Relaxed structures from a DFT study of these cases:
- solid Ti(C9H15N2)(C5H5)Cl2 (C9H15N2 has SMILES CC(C)c1cc(C(C)C)[n-]n1); molecular crystal
- gaseous Ti(C9H15N2)(C5H5)Cl2 (C9H15N2 has SMILES CC(C)c1cc(C(C)C)[n-]n1)

They can include metastable forms, forms that only their symmetry keeps from distorting, and reference structures, such as a clean host or a free molecule. Many lattices were held, and may come from another functional.

The crystal (Ti(C9H15N2)(C5H5)Cl2), relaxed in rev-vdW-DF2 with the lattice free:
{"group": "P2_1/c", "cell": {"a": 12.454, "b": 14.976, "c": 25.569, "beta": 96.79}, "sites": [["C", "4e", 0.0291, 0.624, 0.9158], ["C", "4e", 0.0596, 0.1123, 0.5553], ["C", "4e", 0.079, 0.0502, 0.7471], ["C", "4e", 0.0792, 0.1342, 0.7212], ["C", "4e", 0.0811, 0.6652, 0.1127], ["C", "4e", 0.0845, 0.6975, 0.6701], ["C", "4e", 0.0967, 0.5549, 0.8925], ["C", "4e", 0.0999, 0.1978, 0.5464], ["C", "4e", 0.1276, 0.0203, 0.4321], ["C", "4e", 0.1277, 0.5871, 0.4841], ["C", "4e", 0.1508, 0.1283, 0.6819], ["C", "4e", 0.152, 0.5067, 0.2246], ["C", "4e", 0.1525, 0.7288, 0.1488], ["C", "4e", 0.1554, 0.1186, 0.2922], ["C", "4e", 0.1659, 0.5349, 0.4435], ["C", "4e", 0.1758, 0.6727, 0.4833], ["C", "4e", 0.177, 0.1897, 0.9884], ["C", "4e", 0.1965, 0.0417, 0.6842], ["C", "4e", 0.1965, 0.5958, 0.8723], ["C", "4e", 0.1983, 0.226, 0.522], ["C", "4e", 0.2098, 0.1022, 0.2423], ["C", "4e", 0.2375, 0.5884, 0.4177], ["C", "4e", 0.2413, 0.7332, 0.6207], ["C", "4e", 0.2428, 0.674, 0.4421], ["C", "4e", 0.2596, 0.0087, 0.242], ["C", "4e", 0.2681, 0.6442, 0.6107], ["C", "4e", 0.2926, 0.1727, 0.2355], ["C", "4e", 0.2934, 0.2409, 0.5654], ["C", "4e", 0.3574, 0.6469, 0.5815], ["C", "4e", 0.3712, 0.722, 0.7515], ["C", "4e", 0.3899, 0.168, 0.2124], ["C", "4e", 0.3916, 0.1626, 0.4027], ["C", "4e", 0.4026, 0.0712, 0.418], ["C", "4e", 0.4103, 0.0145, 0.0886], ["C", "4e", 0.4162, 0.5726, 0.5576], ["C", "4e", 0.4252, 0.7392, 0.347], ["C", "4e", 0.4352, 0.2459, 0.7157], ["C", "4e", 0.4475, 0.1755, 0.358], ["C", "4e", 0.459, 0.7122, 0.7988], ["C", "4e", 0.4658, 0.0282, 0.383], ["C", "4e", 0.4666, 0.0987, 0.9477], ["C", "4e", 0.4947, 0.0928, 0.3461], ["Cl", "4e", 0.0733, 0.0491, 0.1087], ["Cl", "4e", 0.0955, 0.6649, 0.317], ["Cl", "4e", 0.212, 0.1347, 0.8477], ["Cl", "4e", 0.3052, 0.5183, 0.0589], ["Cl", "4e", 0.3851, 0.0023, 0.7838], ["Cl", "4e", 0.4513, 0.6497, 0.9832], ["H", "4e", 0.0188, 0.6352, 0.1344], ["H", "4e", 0.02, 0.7274, 0.6902], ["H", "4e", 0.034, 0.1936, 0.7298], ["H", "4e", 0.0351, 0.0333, 0.7802], ["H", "4e", 0.0395, 0.7018, 0.0787], ["H", "4e", 0.0448, 0.526, 0.8585], ["H", "4e", 0.0455, 0.6553, 0.6379], ["H", "4e", 0.0562, 0.0489, 0.4473], ["H", "4e", 0.0701, 0.5656, 0.5105], ["H", "4e", 0.0913, 0.0688, 0.2951], ["H", "4e", 0.0933, 0.0493, 0.5438], ["H", "4e", 0.1105, 0.1996, 0.9565], ["H", "4e", 0.1188, 0.1854, 0.292], ["H", "4e", 0.129, 0.6112, 0.0976], ["H", "4e", 0.1336, 0.654, 0.6982], ["H", "4e", 0.1416, 0.0328, 0.9324], ["H", "4e", 0.1466, 0.1067, 0.208], ["H", "4e", 0.1558, 0.1335, 0.0132], ["H", "4e", 0.1609, 0.7291, 0.5084], ["H", "4e", 0.1688, 0.0746, 0.4132], ["H", "4e", 0.1708, 0.1826, 0.6565], ["H", "4e", 0.1732, 0.5741, 0.2377], ["H", "4e", 0.1743, 0.65, 0.8439], ["H", "4e", 0.1827, 0.5051, 0.9657], ["H", "4e", 0.1911, 0.6895, 0.1826], ["H", "4e", 0.1982, 0.542, 0.7479], ["H", "4e", 0.2148, 0.1138, 0.3277], ["H", "4e", 0.2195, 0.1703, 0.4968], ["H", "4e", 0.2262, 0.5849, 0.622], ["H", "4e", 0.2412, 0.5446, 0.8529], ["H", "4e", 0.2498, 0.1705, 0.9704], ["H", "4e", 0.2517, 0.6232, 0.9054], ["H", "4e", 0.2567, 0.0172, 0.66], ["H", "4e", 0.274, 0.2055, 0.0924], ["H", "4e", 0.2775, 0.5682, 0.384], ["H", "4e", 0.289, 0.7312, 0.4311], ["H", "4e", 0.2912, 0.506, 0.7045], ["H", "4e", 0.2929, 0.6976, 0.7617], ["H", "4e", 0.3122, 0.1795, 0.5885], ["H", "4e", 0.3261, 0.0358, 0.0905], ["H", "4e", 0.3268, 0.0015, 0.274], ["H", "4e", 0.3475, 0.7338, 0.8562], ["H", "4e", 0.3503, 0.2144, 0.4225], ["H", "4e", 0.3616, 0.707, 0.2403], ["H", "4e", 0.3666, 0.2397, 0.0478], ["H", "4e", 0.3725, 0.0405, 0.452], ["H", "4e", 0.3737, 0.5618, 0.5175], ["H", "4e", 0.3921, 0.684, 0.7172], ["H", "4e", 0.4137, 0.6674, 0.3388], ["H", "4e", 0.4215, 0.1122, 0.9087], ["H", "4e", 0.4241, 0.109, 0.1959], ["H", "4e", 0.4249, 0.0439, 0.9658], ["H", "4e", 0.4505, 0.006, 0.1291], ["H", "4e", 0.4519, 0.0686, 0.0698], ["H", "4e", 0.455, 0.581, 0.1853], ["H", "4e", 0.4563, 0.2387, 0.3379], ["H", "4e", 0.463, 0.1586, 0.9725], ["H", "4e", 0.4691, 0.6402, 0.8078], ["H", "4e", 0.4854, 0.7471, 0.3818], ["H", "4e", 0.4913, 0.5413, 0.8855], ["N", "4e", 0.0383, 0.2429, 0.0693], ["N", "4e", 0.0399, 0.712, 0.9079], ["N", "4e", 0.2829, 0.2432, 0.7525], ["N", "4e", 0.3107, 0.714, 0.0982], ["N", "4e", 0.369, 0.1935, 0.7405], ["N", "4e", 0.381, 0.7334, 0.5746], ["Ti", "4e", 0.0629, 0.6546, 0.4031], ["Ti", "4e", 0.2556, 0.1123, 0.7647], ["Ti", "4e", 0.4236, 0.6369, 0.0697]]}

A free molecule (14 C, 2 Cl, 20 H, 2 N and 1 Ti atoms), relaxed in rev-vdW-DF2:
39
pbc="F F F"
H -1.137 -2.43 0.866
H 1.97 -3.098 3.224
H 1.281 -3.419 1.613
H 0.219 -2.942 2.964
H 2.071 -0.712 4.144
H 0.319 -0.502 3.871
H 1.475 0.649 3.151
H -3.477 -2.308 -0.138
H -2.426 -2.789 -1.495
H -4.027 -2.077 -1.812
H -4.461 0.403 -1.354
H -3.139 1.438 -0.741
H -3.888 0.224 0.327
H 2.41 -1.171 1.72
H -2.255 -0.381 -2.206
H 3.823 2.149 -0.65
H 2.508 4.134 -1.911
H 2.646 -0.185 -1.315
H 0.543 3.028 -3.386
H 0.614 0.36 -3.003
Cl 1.752 3.111 1.288
Cl -0.888 3.585 -0.854
C -0.747 -1.452 0.601
C 0.411 -0.838 1.118
C -1.303 -0.546 -0.325
N 0.513 0.371 0.538
N -0.521 0.547 -0.331
C 1.206 -2.775 2.502
C 1.313 -0.408 3.405
C -3.148 -2.032 -1.153
C -3.569 0.427 -0.708
C 1.399 -1.298 2.152
C -2.546 -0.626 -1.166
C 3.002 2.023 -1.35
C 2.31 3.07 -2.017
C 2.381 0.798 -1.696
C 1.273 2.488 -2.79
C 1.308 1.086 -2.586
Ti 0.786 2.094 -0.498

A free molecule (14 C, 2 Cl, 20 H, 2 N and 1 Ti atoms), relaxed in rev-vdW-DF2:
39
pbc="F F F"
H -1.694 1.588 -2.305
H 2.553 -0.631 -3.822
H 1.156 -1.464 -3.091
H 2.495 -0.881 -2.06
H 2.886 1.877 -3.48
H 2.824 1.66 -1.707
H 1.721 2.811 -2.503
H -2.554 -0.129 2.168
H -3.443 -0.779 0.76
H -4.233 0.38 1.86
H -2.222 3.399 0.799
H -1.825 2.353 2.186
H -3.52 2.831 1.885
H 0.583 0.909 -3.68
H -3.512 1.519 -0.251
H 0.768 -2.629 -0.731
H -1.288 -2.323 0.991
H 3.046 -2.735 0.706
H -0.276 -2.24 3.487
H 2.404 -2.469 3.31
Cl 0.644 0.585 3.361
Cl 3.264 0.194 1.167
C -1.094 1.149 -1.511
C 0.233 0.69 -1.615
C -1.488 0.947 -0.174
N 0.6 0.254 -0.397
N -0.438 0.409 0.472
C 1.885 -0.651 -2.948
C 2.215 1.834 -2.608
C -3.279 0.118 1.377
C -2.573 2.547 1.401
C 1.184 0.704 -2.776
C -2.766 1.292 0.532
C 0.842 -2.601 0.353
C -0.242 -2.44 1.261
C 2.04 -2.66 1.109
C 0.29 -2.4 2.574
C 1.702 -2.523 2.481
Ti 1.113 -0.495 1.417

A free molecule (14 C, 2 Cl, 20 H, 2 N and 1 Ti atoms), relaxed in rev-vdW-DF2:
39
pbc="F F F"
H 1.968 -2.097 -1.5
H -0.397 -3.8 2.607
H -1.227 -3.108 1.188
H -0.763 -2.058 2.558
H 2.063 -3.243 3.058
H 1.71 -1.494 2.967
H 2.967 -2.204 1.922
H -0.056 2.238 -2.52
H -0.587 0.781 -3.409
H 0.547 1.931 -4.167
H 3.508 1.086 -1.966
H 2.351 2.4 -1.636
H 2.948 2.135 -3.298
H 1.214 -3.536 0.718
H 1.782 -0.083 -3.363
H -2.825 -0.745 1.848
H -2.292 -0.554 -0.788
H -3.264 1.741 2.793
H -2.364 2.056 -1.462
H -2.979 3.472 0.748
Cl 0.024 3.436 0.632
Cl -0.342 1.215 3.257
C 1.4 -1.351 -0.948
C 0.848 -1.498 0.338
C 1.086 -0.047 -1.376
N 0.254 -0.333 0.653
N 0.399 0.544 -0.383
C -0.452 -2.921 1.947
C 1.981 -2.383 2.376
C 0.267 1.449 -3.218
C 2.641 1.631 -2.368
C 0.912 -2.647 1.301
C 1.46 0.681 -2.634
C -2.838 0.168 1.258
C -2.562 0.269 -0.129
C -3.068 1.481 1.757
C -2.595 1.642 -0.483
C -2.918 2.389 0.683
Ti -0.8 1.358 1.038
